With r²SCAN, we obtain for Ga for Si in plane 3 (site 1, with 2 Ge and 2 Si as neighbours) at a contact of amorphous Ti0.50(Si,Ge)0.50 on Si0.5Ge0.5, sample 2 a ΔV on dopant incorporation of -3.61 Å3, a residual ΔE after dopant removal of 0.0032 eV and a residual volume change after dopant removal (absolute value) of 1.1 Å3.